Within DFT-LDA, tetragonal La2AsO2 (I4/mmm) is found to have a calculated E_gap of 0.00 eV.

tetragonal K2NaOI (P4/mmm) was studied in DFT (PBEsol) (remark: doubtful), where its mean clamped-ion dielectric constant equals 3.475, its lattice thermal conductivity at 300 K, averaged over x, y and z equals 1.418 W m⁻¹ K⁻¹, its lattice thermal conductivity perpendicular to the c axis at 300 K equals 1.147 W m⁻¹ K⁻¹, its c-axis κ_lat at 300 K equals 1.959 W m⁻¹ K⁻¹, its orientation-averaged phonon thermal conductivity at 300 K for isotopically pure material equals 1.419 W m⁻¹ K⁻¹ and its mean long-wavelength refractive index equals 1.864.